Computed values

At the HISS level, a substitutional fluorine impurity (F_O) in amorphous InGaZnO₄ (where the removed O had bonds to Ga (1.86 Å), In (2.17 Å) and Zn (2.18 and 2.19 Å)) (remark: a learned potential made the glass; not checked against measurements; one site in one model) shows a Fermi level, counted upwards from the conduction band minimum, at which the ion takes two electrons and parts into a neutral O vacancy and a distant ion (charge +1) of 0.31 eV.